Computed values

Calculations on the (001) face of γ-lithium aluminium oxide (t_film = 9.4 Å) with HSE06@PBE yield an ionization potential of 7.64 eV.